With r²SCAN with HSE06 band edges, we obtain for Tm on Zn's site in Zn2AlO2N (Cmc21) (in equilibrium with the phases into which the crystal would decompose) a ΔHf (EF = E_VBM + Eg/2) of 0.68 eV.

With r²SCAN with HSE06 band edges, we obtain for a substitutional bromine impurity at the selenium site (BrSe) in zinc selenide (under the most favorable growth conditions for the defect) a ΔHf (EF = E_VBM + Eg/2) of 0.18 eV.

With r²SCAN+rVV10 with HSE06 band edges, we obtain for a substitutional lead impurity at the indium site (PbIn) in indium phosphide (under the most favorable growth conditions for the defect) (remark: further charges may be stable) a ΔHf (EF = E_VBM + Eg/2) of 0.67 eV.

With r²SCAN+rVV10 with HSE06 band edges, we obtain for a selenium vacancy (VSe) in Cd4SeS3 (R3m) (under the most favorable growth conditions for the defect) (remark: further charges may be stable) a ΔHf (EF = E_VBM + Eg/2) of 0.94 eV.